Calculated properties

1. Fe₂MnGa intermetallic (space group P2₁/m): DFT-r2SCAN largest atomic magnetic moment 3.31 μ_B, volume magnetization μ0M 1.91 T, magnitude of the spin polarization at the Fermi level 13 %, E(lowest non-FM order) − E(FM) 43 meV per magnetic atom
2. ordered NiGe₀.₅Si₁.₅ (space group P4̄m2): DFT-r2SCAN modulus of elasticity in shear 52 GPa, Young's modulus E 140 GPa
3. (101̄2) Ti₃Mo₂GeC₄ surface (space group P6₃/mmc): DFT-r2SCAN γ_surf 2.2 J m-2
4. ScMo2 (space group Fd-3m): DFT-r2SCAN cell volume per atom 18 Å³ per atom
5. NdCoSi (neodymium cobalt silicide) (space group I4₁md): r2SCAN+rVV10 compression modulus 79 GPa
6. orthorhombic calcium titanate, hydrogen interstitial defect: the study of a defect (r2SCAN, against HSE06's band edges) defect formation energy at mid-gap under the most favorable growth conditions 0.21 eV
7. ZnSnP₂ (zinc tin phosphide) (space group R3̄m): r2SCAN+rVV10 calculated band gap 0.0 eV [experiment: ZnSnP2 (I-42d): band gap 1.66 eV (298 K, direct)]
8. Cs2Ba2SrO4 (space group P3m1), (0001) surface: r2SCAN+rVV10 semilocal EA -0.24 eV, semi-local DFT ionization potential (IP) 1.55 eV
9. Cd₂P₅ (cadmium phosphide) (space group F4̄3m), (331) surface: DFT-r2SCAN (remark: perhaps lowered by a distortion) γ_surf 0.6 J m-2
10. Fe₆CoZn intermetallic (space group P4/mmm): DFT-r2SCAN calculated density 8.05 g cm⁻³, formation energy ΔEcp relative to the most competing phases 26 meV per atom, cohesive energy (E_coh) 4.32 eV per atom, DOS at the Fermi level 0.43 per eV per atom
11. AlGeS₃ (space group R3̄): DFT-HSE06 calculated band gap 2.7 eV
12. Ga₂Ge₂O₇ (space group P2₁/c): DFT-r2SCAN m*e along the lightest axis 0.31 mₑ, heaviest principal electron mass 0.33 mₑ, energy of the next band above the CBM at the same k-point, relative to the CBM 2.52 eV, closest approach in energy of the next band to the lowest conduction band in the vicinity of the CBM 2.16 eV, energy of the lowest opposite-spin conduction state above the conduction band minimum 0.00 eV, hole effective mass in the lightest direction 1.33 mₑ
13. (101̄0) In₆Al₂₉P₃₆H₃ surface (space group P3m1): DFT-r2SCAN γ_surf 0.8 J m-2
14. PdAu (space group I41/amd): DFT-r2SCAN calculated density 15.57 g cm⁻³, formation energy ΔEcp relative to the most competing phases -11 meV per atom, cohesive energy (E_coh) 3.87 eV per atom, DOS at the Fermi level 0.34 per eV per atom
15. KLiAgAsSe₂S₂ (space group C2): r2SCAN+rVV10 heat of formation -0.7 eV per atom
16. half-Heusler MgNiSb (space group F-43m): r2SCAN+rVV10 compression modulus 96 GPa
17. BaCuGe (barium copper germanide) (space group Pnma): DFT-r2SCAN calculated density 5.60 g cm⁻³, formation energy ΔEcp relative to the most competing phases 62 meV per atom, cohesive energy (E_coh) 3.69 eV per atom, DOS at the Fermi level 0.52 per eV per atom
18. LiAg₂VS₄ (lithium silver vanadium sulfide) (space group I4̄): r2SCAN+rVV10 calculated band gap 0.7 eV
19. Pt2GeSi (space group Pmn21): DFT-r2SCAN (remark: −1.55 eV on another face) r²SCAN adsorption energy of CO -0.70 eV
20. Na4Mg2Al20O33F2 (space group R-3m): DFT-r2SCAN calculated density 3.13 g cm⁻³, cohesive energy (E_coh) 6.06 eV per atom
21. LaPd₅ intermetallic (space group P6/mmm), (101̄2) surface: DFT-r2SCAN γ_surf 1.6 J m-2
22. Ra5Hg3Sb (space group P21/c): r2SCAN+D4 cell volume per atom 44 Å³ per atom
23. PbS (lead sulfide) (space group P4/mnc): r2SCAN+rVV10 heat of formation -0.6 eV per atom [experiment: PbS (Fm-3m): formation enthalpy -100 kJ/mol (298 K)]
24. ordered InAs₀.₂₅P₀.₇₅ (space group P4̄3m): a learned potential, on slabs that it relaxed and DFT didn't mean surface energy γ of the equilibrium morphology (slabs relaxed by ML force field, not by DFT) 0.85 J m-2, relative area of the predominant {hkl} family on the equilibrium crystal shape (ECS), from MLIP-optimized slabs without DFT reoptimization 96 %, flatness of the equilibrium crystal shape from slabs relaxed with a machine-learning potential rather than DFT 1, Wulff shape elongation (MLIP-relaxed slabs, no DFT relaxation) 1, Wulff shape sphericity (MLIP-relaxed slabs, no DFT relaxation) 0.92
25. KCu3WS4 (space group P21): DFT-r2SCAN calculated density 4.27 g cm⁻³
26. InAl₂P₃ (indium aluminum phosphide) (space group Cmc2₁): r2SCAN+rVV10 cell volume per atom 22 Å³ per atom
27. Ta₄GeC₃ (space group P6₃/mmc): DFT-r2SCAN formation energy ΔEcp relative to the most competing phases 28 meV per atom, DOS at the Fermi level 0.41 per eV per atom
28. (001) Hf₂CuGe₂PS surface (space group P4/nmm): the study of adsorption in HSE06+D4 (starting from r2SCAN's structures) ΔE_ads of H (HSE06-D4) 0.80 eV, CO adsorption energy (HSE06+D4) -0.62 eV, ΔΔE_ads(H − CO) with the D4-corrected HSE06 hybrid functional 1.42 eV
29. MgSi2O5 (space group Cmme), (111) surface: DFT-r2SCAN ionization potential 7.7 eV
30. SrLaFeMoO₆ (space group P2₁): DFT-r2SCAN modulus of elasticity in shear 67 GPa, Young's modulus E 177 GPa
31. SrSiC3 (space group P6/mmm), dilute O solute: DFT-r2SCAN heat of solution of oxygen on the carbon sublattice 1.93 eV, enthalpy of solution of O substituting for C at the solubility limit 7.37 eV, relaxation volume of O on the C site 4.5 Å^3
32. ordered Mg₀.₈Zn₀.₂S (space group P2₁), start: r²SCAN: G0W0@r2SCAN smallest direct quasiparticle gap from G0W0 on top of r2SCAN 5.19 eV, ΔEg (direct minus fundamental, G0W0 from r²SCAN) 0.00 eV